DFT results

According to rev-vdW-DF2, an ordered monolayer of the alcohol C4H10O (R-OH → RO* + ½ H2, R = butyl) on bare Cu(111) (5.21 molecules per nm², 2 per cell) has a number of gauche bonds in the tails of 0 per cell, a mean number of bonds to the surface of 3 per molecule and a mean bond length from the molecule's O to the surface's Cu of 2.06 Å.

At the rev-vdW-DF2 level, an ordered monolayer of the thiol C10H5F17S (R-SH → RS* + H*, R = 1H,1H,2H,2H-perfluorodecyl, H* on a surface anion) on pristine (0001) face of the α polymorph of Al2O3 (3.41 molecules per nm², 2 per cell) shows a number of gauche bonds in the tails of 1 per cell, a mean number of bonds to the surface of 1.5 per molecule, a mean bond length from the molecule's S to the surface's Al of 2.22 Å and a bond length from the molecule's F to the surface's Al of 1.96 Å.